Simulation summary

compound	space group	case	functional	remark	result
monoclinic CaGe2O5	-	gallium-for-germanium substitution (6-fold site), on 1 of 8 sublattice sites	PBEsol	-	M_tot per cell 1 μB; largest single-site spin moment (m_max) 0.225 μB
Sc5Ru4Au	P4/mmm	(101) surface, 9.4 Å film	HSE12	-	calculated band gap 0.0 eV
tetragonal CoPd2Al3	P4/mmm, No. 123	ruthenium-for-cobalt substitution, on 1 of 4 sublattice sites	r²SCAN	-	substitutional energy -0.6 eV
orthorhombic MnFe3Co (1 1 0) surface	Imm2, No. 44	4.0 Å slab	PBEsol	doubtful	average distance from each atom to its closest neighbor 2.350 angstrom; distance between the top and bottom atomic planes of the slab 2.187 angstrom; shortest interatomic distance d_min 2.312 angstrom
rhombohedral BaSrSe2O6	R-3, No. 148	neutral hydrogen at an interstitial site, 30 atoms/cell	SOGGA11	-	M_tot per cell 1 μB
hexagonal triiron aluminide (Fe3Al)	P6_3/mmc, No. 194	(10-10) facet, 8.8 Å slab	HSE06	-	magnetic moment 2.1 Bohr magnetons per atom
orthorhombic BiSbSe3	Pmn2_1, No. 31	-	r²SCAN+D4	-	CBM effective mass 0.34 m_e
tetragonal TaRh	P4/nmm, No. 129	neutral oxygen at an interstitial site, 32 atoms/cell	r²SCAN	-	maximum displacement of a host atom from its unrelaxed position 0.171 angstrom